Simulation summary

Compound; Space group; Case; Theory; Remark; Quadrupole coupling eQVzz/h of ⁹¹Zr [MHz]
monoclinic ZrO2; P2_1/c; H in an interstitial position neighboring a Nb atom occupying a Zr lattice site, charge -1, spin 1/2, about C1 symmetry, nucleus: Zr with 7 O at 2.07 to 2.27 Å, 3.53 Å from the atom with the most spin; DD-PBE0 on HSE06 geometries; not checked against measurements; -18.9